Calculated properties

Compound; Case; Theory; Remark; Result
mono-H-terminated Si(100)-(2×1) (one H bonded to each dimer atom); etch step (*Si)2(*SiH)SiCl + HCl(g) → (*Si)(*SiH)SiCl2 + *SiH (HCl breaking the Si-Si back bond), lateral cell area of 1.18 nm²; r2SCAN+rVV10; "this method missed its lab check on barriers; other bonds change too"; "activation barrier relative to the adsorbed state 1.50 eV; ETS relative to the separated reactants 1.31 eV; reverse activation energy 1.44 eV; Ea,overall (largest rise from any state to a later one) 1.50 eV"
amorphous SiO2 with 4.1 Si-CH3 per nm²; etch step (*O)2Si(CH3)2 + HF(g) + H2O(g) → (*O)2SiF(CH3) + CH4(g) + H2O(g) (HF replacing CH3, with H2O as the proton's relay), at the Si that starts bonded to O at 1.64, O at 1.65, C at 1.84 and C at 1.85 Å, whose 1.85 Å bond breaks, 1.45 nm² cell; r2SCAN+rVV10; "this method missed its lab check on barriers; may include the release of crowding strain; one patch of a glass that a learned potential made; one site of one small amorphous model"; "activation barrier relative to the adsorbed reactants 1.96 eV; ETS (relative to separated reactants) 0.92 eV; backward barrier from the surface-bound products 3.06 eV"